Formula & System & Theory & Remark & Result \\
\hline
cubic GaAs & V$_{As}$-V$_{Ga}$ complex, charge -1, spin 1/2, about Cs symmetry, nucleus: As with 4 Ga at 2.44 to 2.49 Å, 2.47 Å from the atom with the most spin, mean of 2 alike & hybrid DFT (HSE06) & this charge is never the stable one & net unpaired spin inside the atomic Voronoi polyhedron 0.042 electrons; spin-up minus spin-down s occupation in the atom's PAW sphere 0.002 electrons; spin-up minus spin-down p occupation in the atom's PAW sphere 0.017 electrons; d-orbital spin population in the atom's PAW sphere 0.002 electrons \\
1L-WS$_{2}$ & recoil ejection of S from the surface, kick 25° from the outward normal at a random open azimuth to the S atom, which has 3 S-W bonds to the surface and is outermost, 1.39 nm² cell at 0 K, one trajectory after a recoil of 6.614 eV & r²SCAN molecular dynamics & - & local magnetic moment in the atomic spheres of the S at 10.34 fs 0.00 Bohr magnetons; local magnetic moment in the atomic spheres of the S at 21.75 fs 0.00 Bohr magnetons; local magnetic moment in the atomic spheres of the S at 43.32 fs 0.18 Bohr magnetons; local magnetic moment in the atomic spheres of the S at 77.3 fs 0.98 Bohr magnetons; local magnetic moment in the atomic spheres of the S at 124.01 fs 1.07 Bohr magnetons; local magnetic moment in the atomic spheres of the S at 174.97 fs 1.10 Bohr magnetons \\